Calculations on a surface Hf atom (bonded to 4 O and 3 F; 2.7 Å below the adsorbate-free surface's top heavy atom) beside intact adsorbed SiMe3Cl on fluorinated monoclinic HfO₂(1̄11) surface (18.3 F/nm²) (at a coverage of 0.76/nm²) with PBEsol ΔSCF on r2SCAN+rVV10 geometries (remark: its lab check passed, but had no case like this; the surface is metastable, as it has a lower form; a bond of the surface opens; less sure for a transition metal in a compound) yield a ΔEB(Hf 4f7/2) relative to the substrate line of 0.71 eV.
Calculations on a Hf atom (in C9H24HfN3; bonded to 3 N, and to O of the surface) of the adsorbed product of the step O-H* + Hf(NEtMe)4 → O-Hf(NEtMe)3* + HNEtMe on amorphous SiO₂ surface with OH at an areal density of 4.1 nm⁻² (at a coverage of 0.69/nm²) with PBEsol ΔSCF on r2SCAN+rVV10 geometries (remark: not checked against measurements; one small patch, and a learned potential made the glass; the surface is metastable, as it has a lower form; the product may have lower forms; less sure for a transition metal in a compound) yield a Hf 4f7/2 core-level shift with respect to Hf bound to 4 N in gas-phase TEMAH of 1.01 eV.